Formula & Symmetry & Case & Theory & Remark & Result \\
\hline
Ga$_{2}$H$_{3}$P$_{3}$O$_{9}$ & P6$_{3}$/m & - & GGA-PBEsol & doubtful & hole effective mass (harmonic mean over directions) 6.258 m_0 \\
hafnium titanium oxide HfTiO$_{4}$ & Pmmm & +4.5% shear deformation between [100] and [001] & GGA-PBEsol & - & hole effective mass (harmonic mean over directions) 2.279 m_0; elastic strain energy 7.355 meV atom⁻¹; σ$_{shear}$ 4.588 GPa \\
GeSi$_{3}$O$_{8}$ & C2 & +1.6% uniaxial strain parallel to [010] & r²SCAN & - & hole effective mass (harmonic mean over directions) 2.402 m_0; elastic strain energy 0.316 meV atom⁻¹; uniaxial tensile stress (negative in compression) 0.792 GPa \\
La$_{3}$AgGeS$_{7}$ & P6$_{3}$ & - & GGA-PBE & - & hole effective mass (harmonic mean over directions) 1.108 m_0 \\
LuInScAlO6 & R3 & - & r²SCAN & doubtful & hole effective mass (harmonic mean over directions) 2.046 m_0 \\
lutetium gallium oxide LuGa$_{3}$O$_{6}$ & Cm & biaxially strained by +2.4% in the (010) plane, cell otherwise fixed & PBE+D3(BJ) & doubtful & hole effective mass (harmonic mean over directions) 0.954 m_0 \\
NaLiClBr & R3m & -2.25% uniaxial strain parallel to [0001] & LDA (VWN) & doubtful & hole effective mass (harmonic mean over directions) 1.020 m_0 \\
KBiO2 & R-3m & - & r2SCAN+D3(BJ) & - & hole effective mass (harmonic mean over directions) 2.056 m_0 \\
Hf2ZrTiO8 & Cm & +3% uniaxial strain along [001] & GGA-PBE & - & hole effective mass (harmonic mean over directions) 2.679 m_0 \\
GeP & - & sheet, -1.2% biaxial strain in its plane & PW91 & doubtful & hole effective mass (harmonic mean over directions) 0.357 m_0 \\
scandium indium aluminum nitride ScInAlN$_{3}$ & Cm & Cm ordered phase, 29% dissimilar pairs & r2SCAN+rVV10 & - & hole effective mass (harmonic mean over directions) 0.672 m_0 \\
thortveitite-type Mg2As2O7 & C2/m & -1% uniaxial strain along [100] & r²SCAN & - & hole effective mass (harmonic mean over directions) 1.430 m_0; elastic strain energy 0.527 meV atom⁻¹; uniaxial tensile stress (negative in compression) -1.202 GPa \\
ZrCl4 & P2/c & at 6 GPa & DFT-LDA & doubtful & hole effective mass (harmonic mean over directions) 1.133 m_0 \\
HfSe$_{2}$SnTe$_{2}$ & C2, #5 & uniaxial strain ∥ [100]: +0.75% & r²SCAN & doubtful & hole effective mass (harmonic mean over directions) 0.703 m_0 \\
Cd4Hg2S3Se3 & P3m1 & - & rSCAN & doubtful: the gap is so narrow that the bands may be inverted & hole effective mass (harmonic mean over directions) 0.183 m_0 \\
cadmium zinc sulfide CdZn$_{2}$S$_{3}$ & P3m1 & -2.4% uniaxial strain parallel to [1$\bar{1}$00] & TPSS & - & hole effective mass (harmonic mean over directions) 0.535 m_0; elastic strain energy 3.740 meV atom⁻¹; uniaxial tensile stress (negative in compression) -1.586 GPa \\